We ran DFT-r2SCAN on MoSeS in P-6m2 and found that its NLO coefficient d_powder is 7.59 pm/V, its largest nonlinear optical coefficient d with fundamental and second harmonic polarised in the same direction is 11.0 pm/V and its Miller's rule coefficient Δ is 0.005 pm/V.
We ran DFT-r2SCAN on TaMgLaCaO₆ in Pc, No. 7 and found that its NLO coefficient d_powder is 1.91 pm/V, its largest nonlinear optical coefficient d with fundamental and second harmonic polarised in the same direction is 2.96 pm/V and its Miller's rule coefficient Δ is 0.061 pm/V.
When Pr₄Na₅Ge₄O₁₆F in I4̄, No. 82 is calculated with DFT-r2SCAN, the NLO coefficient d_powder is 0.32 pm/V, the largest nonlinear optical coefficient d with fundamental and second harmonic polarised in the same direction is 0.44 pm/V and the Miller's rule coefficient Δ is 0.030 pm/V.
When MgAl2Te2Se2 in C2 is calculated with DFT-r2SCAN, the NLO coefficient d_powder is 14.3 pm/V, the largest nonlinear optical coefficient d with fundamental and second harmonic polarised in the same direction is 21.0 pm/V and the Miller's rule coefficient Δ is 0.138 pm/V.